Simulation summary

WC gives AuPd [I41/amd, #141] (using the PtPd cell parameters) a D(E) averaged from about 0.2 eV below to about 0.2 eV above E_F of 0.688 states/eV per atom.
revTPSS gives MnPd2Pt [P4/mmm] a D(E) averaged from about 0.2 eV below to about 0.2 eV above E_F of 0.948 states/eV per atom, an average electron speed at the Fermi level of 3.499 10⁵ m/s, a spin polarization near the Fermi level of 2.09 % and a maximum spin magnetic moment on a single atom of 3.796 μB.
WC predicts that BaSr2Cu [P4mm] has a D(E) averaged from about 0.2 eV below to about 0.2 eV above E_F of 1.067 states/eV per atom.
r²SCAN+SOC gives C2Mo3N3Ta2 [P3m1, #156] a D(E) averaged from about 0.2 eV below to about 0.2 eV above E_F of 0.201 states/eV per atom.
LDA gives Ga2NP [P3m1, #156] ((10-10) in-plane biaxial strain of +2.4%, no out-of-plane cell relaxation) (remark: doubtful: the average over energy may be far from the value at the Fermi level itself, and can even change the other way) a D(E) averaged from about 0.2 eV below to about 0.2 eV above E_F of 0.091 states/eV per atom.
MVS predicts that BaCoIr2 [R3m, #160] has a D(E) averaged from about 0.2 eV below to about 0.2 eV above E_F of 0.546 states/eV per atom, an average electron speed at the Fermi level of 4.745 10⁵ m/s, a spin polarization near the Fermi level of -45.06 % and a maximum spin magnetic moment on a single atom of 1.939 μB.
r²SCAN+D3(BJ) gives Cu2ScY [P4/mmm, #123] a D(E) averaged from about 0.2 eV below to about 0.2 eV above E_F of 0.606 states/eV per atom, an average electron speed at the Fermi level of 4.784 10⁵ m/s, an intraband plasma frequency ω_p (isotropic average) of 4.880 eV, an in-plane Drude plasma frequency of 5.239 eV, a Drude plasma frequency for light polarized along c of 4.069 eV and a direction-averaged resistivity scaling figure of merit (ρ_0λ) of 11.34 10⁻¹⁶ Ω m².
HSE06+D3(BJ) predicts that PtSe6TiZr [P3m1, #156] has a D(E) averaged from about 0.2 eV below to about 0.2 eV above E_F of 0.107 states/eV per atom.
LDA gives CuMo2Rh [P4/mmm, #123] (using the Mo2IrRh cell parameters) a D(E) averaged from about 0.2 eV below to about 0.2 eV above E_F of 1.029 states/eV per atom and an average electron speed at the Fermi level of 3.461 10⁵ m/s.
r2SCAN gives Fe2Cu3 [I4/mmm] a D(E) averaged from about 0.2 eV below to about 0.2 eV above E_F of 0.535 states/eV per atom, a spin polarization near the Fermi level of -53.16 % and a maximum spin magnetic moment on a single atom of 2.967 μB.
r2SCAN gives VCoGa2 [P4/mmm] a D(E) averaged from about 0.2 eV below to about 0.2 eV above E_F of 0.527 states/eV per atom and an average electron speed at the Fermi level of 3.398 10⁵ m/s.
PBEsol gives BaCaMg [I4mm, #107] a D(E) averaged from about 0.2 eV below to about 0.2 eV above E_F of 1.067 states/eV per atom, an average electron speed at the Fermi level of 3.246 10⁵ m/s, a shear modulus (VRH average) of 10.30 GPa, a Hill Young's modulus E_H of 25.75 GPa, an elastic stiffness constant C11 of 25.20 GPa and an elastic stiffness constant C12 of 11.00 GPa.